{"formula": "pair of bare Mo(110) and, as its reference, amorphous SiO2 with 4.1 OH/nm²", "case": "initial uptake of bis(cyclopentadienyl)dimethylhafnium with no inhibitor, under 10 Pa of precursor", "xc": "transition-state theory on r²SCAN+rVV10 (no better than guessing on published processes)", "remark": "this method missed its lab check on sticking probabilities; first steps on ideal surfaces, not a film's selectivity; one patch of a glass that a learned potential made; the slab has a lower form; this approach missed its lab check on selectivity; uptake on Mo(110) may be too high", "log10 of the Mo(110)/SiO2 uptake rate ratio at 150 °C": 0.0, "log10 of the Mo(110)/SiO2 uptake rate ratio at 250 °C": 0.0, "log10 of the Mo(110)/SiO2 uptake rate ratio at 350 °C": 0.3}